Computed values

Si: the Si(001) surface with 1 C, 2 Cl and 1 Si added, structure d6a24f
functional: PBEsol
energy relative to the starting structure: -1.53 eV